{"compound": "BaSrNiMoO6", "space_group": "F-43m", "method": "HSE", "remark": "doubtful: it includes the strain energy of another functional's geometry", "energy of mixing from Ba2NiMoO6 and Sr2NiMoO6 in the Fm-3m structure [meV/atom]": 6.124}